Calculated properties

1. NbIr/α-Ga<sub>2</sub>O<sub>3</sub>(0001) stack: r2SCAN meta-GGA interfacial energy γ 0.86 J m⁻²
2. F-43m VFeSb(100) on Pm-3m Mg3NF3(100): r²SCAN+rVV10 work of separation W<sub>sep</sub> 1.57 J m⁻², shortest interatomic distance across the interface 1.85 Å, interface dipole Δ 0.93 eV
3. Sr/Cd<sub>2</sub>SeTe(110) stack: r2SCAN meta-GGA interfacial energy γ -4.01 J m⁻²
4. Pm-3m FeNi3(110) on Fm-3m NiO(100): r²SCAN+rVV10 (remark: this method failed a lab check: work of separation) work of separation W<sub>sep</sub> 1.95 J m⁻²
5. InGaP<sub>2</sub>(100) [zincblende (110)] covered by GaAs(110): r²SCAN+rVV10 ideal work of separation 1.82 J m⁻², shortest interatomic distance across the interface 2.35 Å, interface dipole Δ -0.18 eV
6. N_Si at the A-type NiSi<sub>2</sub>/Si(111) interface, 1.95 × 10¹⁴ atoms per square centimeter: r2SCAN meta-GGA (remark: another sort of site lies lower; an idealized interface; this method failed its lab check) ΔE (main interface site → interfacial interstitial site) -0.34 eV, interstitial site energy in the bulk-like region of NiSi<sub>2</sub>, referenced to the main interfacial site 0.61 eV, energy for Ni-site substitution in the NiSi<sub>2</sub> interior with respect to the main interfacial site 0.69 eV, energy for Si-site substitution in the NiSi<sub>2</sub> interior with respect to the main interfacial site 1.29 eV
7. Au/Ge(111) stack: r²SCAN with HSE06 band edges n-type barrier height 0.64 eV, p-type barrier height 0.01 eV [measured: Au on Ge: Schottky barrier for electrons 0.59 eV (300 K, n-type; average where reported values spread), Schottky barrier for holes 0.07 eV]
8. crystalline NbTiN<sub>2</sub>/a-HfO<sub>2</sub> stack, with 7 O/nm² at the interface: r²SCAN with HSE06 band edges (remark: a learned potential made the glass; doubtful) p-type barrier height 2.766 eV
9. V2B3 on Si(110): r²SCAN with HSE06 band edges (remark: this method failed its lab check) n-type barrier height 0.58 eV, p-type barrier height 0.54 eV
10. ZnSe(110) on top of MgMoN<sub>2</sub>(10-12): r²SCAN+rVV10 with HSE06 band edges band offset VBM(ZnSe) − VBM(MgMoN<sub>2</sub>) -1.51 eV, band offset CBM(ZnSe) − CBM(MgMoN<sub>2</sub>) -0.45 eV
11. Rh<sub>2</sub>Sn/InGaP<sub>2</sub>(110) stack: r2SCAN meta-GGA interfacial energy γ 0.21 J m⁻²
12. Ru<sub>2</sub>Si(001) covered by In(001): r²SCAN+rVV10 work of separation W<sub>sep</sub> 2.35 J m⁻², shortest interatomic distance across the interface 2.58 Å, contact potential -0.67 eV
13. InS(100) contacted by TiAlN<sub>2</sub>(001) [rock salt (100)]: r²SCAN+rVV10 with HSE06 band edges (remark: this method failed a lab check: a barrier's change between two metals on one substrate) n-type barrier height 0.48 eV, p-type barrier height 1.41 eV
14. AlGa<sub>3</sub>N<sub>4</sub>(010) [wurtzite (11-20)] covered by Nb(110): r²SCAN+rVV10 (remark: this method failed a lab check: work of separation) work of separation W<sub>sep</sub> 2.86 J m⁻²
15. RuP<sub>2</sub>(010) on top of Mg<sub>4</sub>Ta<sub>2</sub>O<sub>9</sub>(0001): r²SCAN+rVV10 with HSE06 band edges band offset VBM(RuP<sub>2</sub>) − VBM(Mg<sub>4</sub>Ta<sub>2</sub>O<sub>9</sub>) 0.38 eV, band offset CBM(RuP<sub>2</sub>) − CBM(Mg<sub>4</sub>Ta<sub>2</sub>O<sub>9</sub>) -4.46 eV
16. Ir on β-Ga2O3(010): r2SCAN meta-GGA interfacial energy γ 2.86 J m⁻²